DFT results

## monoclinic ZrO2 in P2_1/c, #14, Mg_Zr defect, charge -2
HSE06 (partly with r²SCAN force constants) + T-matrix results
remark: not checked against measurements; the defect's scattering is probably a little low; a charged defect's resonance can depend on the cell's size; the host's anharmonic force constants fit less well than usual
f_res,min from the phonon scattering phase shifts, sharp or broad resonance: 5.7 THz

## InAs in F-43m, Fe on In's site at the intrinsic stacking fault on (111), charge 0
r²SCAN (VASP) results
Bader charge of Fe at the site nearest the fault plane: 0.8 e
minimum Fe–As separation for the site nearest the fault plane: 2.456 Å
off-center displacement of Fe at the site closest to the fault plane: 0.01 Å
QTAIM charge of Fe at a site remote from the fault: 0.8 e
minimum Fe–As distance far from the fault plane: 2.458 Å
off-site shift Δr(Fe) at a site remote from the fault: 0.01 Å

## (101)-oriented alpha-cristobalite SiO2 with 4.9 Q3 Si-OH surface sites per nm², band of the Hf-O stretch of OH bonded to Hf (mixed with the motion of the slab's own bonds; Hf-O stretch of O bonded to Hf and Si; 2 modes per cell) at the reacting site after the step O-HfI3* + H2O → O-HfI2(OH)* + HI (earlier: HfI4 binds at O-H and loses I as HI), 1.6 nm² cell
r²SCAN+rVV10 results
remark: the product may have lower forms; less sure, as it couples to atoms that were held
weight of the assigned motion in the band: 44 %

## Ge4SeS3 in P-1, Mo on Ge's site, an ordered alloy, on the 2i site with 3 S neighbours at a mean 2.44 Å
r²SCAN+rVV10 with HSE06 band edges results
remark: such peaks were too low in GaN
peak emission energy E_em for electron capture at charge +1 (if radiative): 0.65 eV

## amorphous Ga-Zn oxide (Ga:Zn = 1:1), O atom (bonded to 1 Ga and 2 Zn at 1.83 to 1.95 Å), defect-free, quenched sample 3
DFT-r2SCAN results
remark: such values missed their lab check; a learned potential made the glass
¹⁷O quadrupolar coupling constant C_Q: 5.83 MHz
quadrupole asymmetry parameter η: 0.39

## Zn(C2H5)2 adsorbed on (110)-oriented molybdenum after prior adsorption of 2.3 C₅H₅ groups per nm², 1.75 nm² cell
r²SCAN+rVV10//rev-vdW-DF2 results
remark: the same calculation in rev-vdW-DF2 missed its lab check on clean surfaces
ΔE_ads (negative for stable adsorption): -1.80 eV

## Ge(100) 2×1 with each dimer SH-capped on one atom and H-capped on the other, the SH-capped atoms all on the same side of the row, etch step (*Ge)2(*GeH)Ge(SH) + HF(g) → (*Ge)(*GeH)GeF(SH) + *GeH (HF breaking the Ge-Ge back bond), at a site where one Ge atom starts bonded to S at 2.26, Ge at 2.45, Ge at 2.46, Ge at 2.50 Å, 1.28 nm² cell
transition-state theory on r²SCAN+rVV10 results
remark: this method missed its lab check on barriers; a lower path may exist
log10(rate/s⁻¹) per free site, from the gas at 1 Torr and 25 °C: -20.5
log10(rate/s⁻¹) per free site, from the gas at 1 Torr and 250 °C: -10.5
log10(rate/s⁻¹) per free site, from the gas at 1 Torr and 600 °C: -5.1
log10 of the rate constant (s⁻¹) from the adsorbed state at 25 °C: -19.0
log10 of the rate constant (s⁻¹) from the adsorbed state at 250 °C: -5.5
log10 of the rate constant (s⁻¹) from the adsorbed state at 600 °C: 1.7

## SiO2 on Si(110), O atom (bonded to 1 Si at 1.60 Å and 1 Sb at 1.94 Å with an angle of 149°; bonded to the added Sb; 1.9 Å into the amorphous SiO2 from the interface) at a Si dangling bond (backed by two O and one Si) with Sb in place of the Si (charge 0; 1.7 Å into the amorphous SiO2 from the interface) in a stack
DFT-HSE06 results
remark: one small model of the interface
ground-state intrinsic atomic orbital charge q_IAO of O: -0.93 e

## amorphous Ga-Zn mixed oxide with a molar Ga-to-Zn ratio of 1:5, O atom (bonded to 4 Zn at 1.94 to 2.16 Å), defect-free, quenched sample 3
DFT-r2SCAN results
remark: such values missed their lab check; a learned potential made the glass
¹⁷O quadrupolar coupling constant C_Q: 2.05 MHz
quadrupole asymmetry parameter η: 0.31

## SiMe3Cl adsorbed on Pt(111), with a quarter layer of O in fcc hollows (2×2), coverage 0.94 per nm², intact
r²SCAN+rVV10 results
remark: at best metastable, as a reacted form is lower in r2SCAN+rVV10
shortest bond from adsorbate Cl to surface Pt: 2.62 Å
largest change in Si-Cl bond length on adsorption: 0.056 Å

## glassy phosphosilicate network of composition Si32P4O74 with 0.125 P atoms per Si, reaction P=O + H2 → P(H)-OH of one molecule with one P=O bond, at one 1.45 Å bond picked for a low transition state, with the attacked P bonded to 4 O, and the double bond's O to 1 P
r²SCAN+rVV10 results
remark: the glass is a bond-switching model; other bonds change too; the highest of 2 saddles; a higher saddle may lie on the way
change in zero-point energy from the isolated gas molecule and empty glass to the transition state: 0.18 eV

## trigonal N1 V2 in P-31m, #162, Bi diffusion by exchange with a vacancy, on V's site, paired with a vacancy of V
DFT-r2SCAN results
Q_B(Bi, TS) from Bader charge analysis: -0.83 e
μ(Bi) at the transition state: 0.02 Bohr magnetons
transition-state relaxation volume: 11.6 Å³
d_min(Bi-N) at the TS: 2.49 Å
d_min(Bi-V) at the TS: 2.66 Å